{"compound": "bare (110) face of molybdenum", "system": "reaction MoCl5 → MoCl4* + Cl* at a full inhibitor layer of C6H6 (bound by C6H6 → C6H5* + ½ H2; 2.6 per nm²), less one molecule per cell,, 1.54 nm² cell, gas at 10 Pa", "method": "transition-state theory on optB88-vdW//r2SCAN+rVV10", "remark": "not checked against measurements; no saddle was found; the products lie above the transition state; with estimated vibrations", "log10 of the site-normalised forward rate (s⁻¹) at 400 °C, reverse step neglected": 4.1}
{"compound": "amorphous Al2O3 with 7.2 OH per 100 Å² of surface", "system": "reaction PhPO3H2 → PC6H6O3* + H* (PhPO3H2 = phenylphosphonic acid), 1.11 nm² cell, gas at 10 Pa", "method": "transition-state theory on optB88-vdW//r2SCAN+rVV10", "remark": "r2SCAN+rVV10 missed its lab check on sticking probabilities; includes a surface proton's move; no saddle was found; one patch of a glass that a learned potential made; the slab has a lower form", "log10 of the site-normalised forward rate (s⁻¹) at 250 °C, reverse step neglected": 4.3}